Simulation summary

rhombohedral BiScTe3 in R3m, #160 was studied in MPB, on r²SCAN with the gap of HSE06, where its shortest wavelength at which a waveguide's dispersion is anomalous equals 945 nm.
Within MPB, on r²SCAN with the gap of HSE06, double perovskite Sr2AlTaO6 in Fm-3m, #225 is found to have a shortest wavelength at which a waveguide's dispersion is anomalous of 589 nm.
monoclinic Pb3(BO3)2 in C2/m, #12 was studied in MPB, on r²SCAN+rVV10 with the gap of HSE06, where its shortest wavelength at which a waveguide's dispersion is anomalous equals 711 nm.
Within MPB, on r²SCAN with the gap of HSE06, monoclinic SrCa3Ti4O12 in Pm, #6 is found to have a shortest wavelength at which a waveguide's dispersion is anomalous of 675 nm.
monoclinic Ca2ScNbO6 in P21/c, #14 was studied in MPB, on r²SCAN with the gap of HSE06, where its shortest wavelength at which a waveguide's dispersion is anomalous equals 626 nm.
Within MPB, on r²SCAN with the gap of HSE06, La5AlSi2O13 in P21/m is found to have a shortest wavelength at which a waveguide's dispersion is anomalous of 571 nm.
Within MPB, on r²SCAN with the gap of G₀W₀@r²SCAN, rhombohedral Zn2GeO4 in R-3, #148 (gap: G0W0) is found to have a shortest wavelength at which a waveguide's dispersion is anomalous of 685 nm.
tetragonal Ba5Hf4S13 in I4/mmm, #139 was studied in MPB, on r²SCAN+rVV10 with the gap of HSE06 (remark: the shortest wavelength that was tried), where its shortest wavelength at which a waveguide's dispersion is anomalous equals 986 nm.
Within MPB, on r²SCAN with the gap of HSE06, monoclinic KSbB2O6 in Cc, #9 is found to have a shortest wavelength at which a waveguide's dispersion is anomalous of 649 nm.
triclinic Sr3Ga4O9 in P-1, #2 was studied in MPB, on r²SCAN with the gap of HSE06, where its shortest wavelength at which a waveguide's dispersion is anomalous equals 689 nm.
Within MPB, on r²SCAN, orthorhombic BaLaGa3O7 in Cmm2, #35 (gap: own) is found to have a shortest wavelength at which a waveguide's dispersion is anomalous of 691 nm.
Within MPB, on r²SCAN with the gap of HSE06, monoclinic La2SiO5 in P21/c, #14 is found to have a shortest wavelength at which a waveguide's dispersion is anomalous of 577 nm.